First-principles data

GeSi₅ (space group Pmma), -0.8% uniaxial deformation along [010] / DFT-PBE (remark: doubtful) / electron effective mass 0.27 m_0
SnRbCsF₆ (space group P3m1), (10-10) biaxial strain, ε = -1% / GLLB-SC / electron effective mass 0.88 m_0
ordered Hf₀.₂₅Ti₀.₇₅O₂ (space group C2/m), (100) biaxial strain, ε = +1% / GFN1-xTB (tight binding) (remark: doubtful) / electron effective mass 1.31 m_0
HgMg₅STe₂Se₃ (space group Cm), (100) biaxial strain, ε = -2.4% / DFT-PBEsol / electron effective mass 0.16 m_0
NbK₃O₈ (space group I-42m), (110) biaxial strain, ε = -1% / DFT-PBEsol / electron effective mass 2.16 m_0
W2Mo2SeTe7 (space group P3m1) / rev-vdW-DF2 / electron effective mass 0.56 m_0
CdZnSe2 (space group P3m1) / GLLB-SC / electron effective mass 0.10 m_0
LuSi₂TaO₈ (space group I-4m2) / DFT-PBEsol / electron effective mass 1.81 m_0
AgMgHBr2 (space group Pmmm) / DFT (LDA) / electron effective mass 0.30 m_0
ordered Mg₀.₃₇₅Zn₀.₆₂₅O (space group Cm), -1.5% uniaxial deformation along [100] / mBJ / electron effective mass 0.39 m_0
Sn₂SiGeO₈ (space group Pmmm), +1% uniaxial deformation along [100] / DFT-r2SCAN / electron effective mass 0.25 m_0
LiNa₂S₃ (space group Amm2), (001) biaxial strain, ε = +2% / DFT-PBEsol / electron effective mass 0.35 m_0
ZrI₄ (zirconium(IV) iodide) (space group P-43m), (001) biaxial strain, ε = -2% / rev-vdW-DF2 (remark: doubtful) / electron effective mass 1.84 m_0
ordered Sn₀.₂Si₀.₈C (space group P3m1) / DFT-PBEsol / electron effective mass 0.41 m_0
LaH2F (space group P6/mmm) / DFT-PBEsol / electron effective mass 1.64 m_0
SbBN₂ (space group R3) / PBE+D3(BJ) / electron effective mass 1.24 m_0